## Pb2Hg2SeTe3 (space group Pmm2)
PBEsol results
near-Fermi-level density of states (DOS, window half-width ≈ 0.2 eV): 0.360 states/eV per atom

## YCoZn4 (space group F-43m, No. 216), at 2.5 gigapascals
PBE0 results
calculated bandgap: 0.6 eV

## Sc2TiC3 (space group P-3m1, No. 164)
r2SCAN results
density ρ: 4.051 g/cm3
mean nearest-neighbor separation: 2.252 Å
unit-cell edge length a: 3.213 Å
c: 7.970 Å
mean C-site bond distance (CN = 6): 2.284 Å

## zinc-blende SnGe
vdW-DF2 results
average volume per atom: 34 Å3/atom